cubic AlAs (space group F-43m) (constant hydrostatic P = 8 GPa, tension ∥ [111], other σij relaxed, σ and ε referenced to the state under P alone) was studied in DFT (r2SCAN), where its enthalpy change ΔH at a tensile strain of 15% equals 212.1 meV atom⁻¹, its enthalpy change ΔH at a tensile strain of 17.5% equals 280.3 meV atom⁻¹, its enthalpy change ΔH at a tensile strain of 20% equals 353.3 meV atom⁻¹, its enthalpy change ΔH at a tensile strain of 22.5% equals 428.4 meV atom⁻¹ and its enthalpy change ΔH at a tensile strain of 25% equals 503.2 meV atom⁻¹.